Calculations on a Cu interstitial defect in lithium mercury tin telluride (Li₂HgSnTe₄) (space group No. 121) with r2SCAN+rVV10 (remark: with one Li atom pushed out of its site, may include the filling of a band) yield a binding energy of one added Cu atom of -0.57 eV.
Calculations on a Cu interstitial defect in ordered Hg₀.₁₂₅Cd₀.₈₇₅Te (space group No. 216) with r2SCAN+rVV10 (remark: may include the filling of a band) yield a binding energy of one added Cu atom of -1.65 eV.